First-principles data

compound  symmetry  system  method  result
β-Sn3N4  P63/m  +1.5% uniaxial strain along [0001], other dimensions held  PBE  mean nearest-neighbour distance 2.060 Å; minimum first-shell coordination distance d_min of Sn 2.053 Å; maximum first-shell bond length around tin 2.082 Å
Hf3 Si5 Ti2 Zr2  C2, monoclinic  -  r²SCAN  avg. NN distance at the Hf site (14 neighbors) 3.052 Å